DFT results

* Cl solute at the Σ9 (114)[1-10] STGB in bcc Mo, 1.19 solutes per nm² of boundary: r²SCAN (remark: this method missed its lab check) segregation energy at the most favorable segregation site, referenced to the lowest-energy bulk Mo site (negative means segregation is favorable) -2.60 eV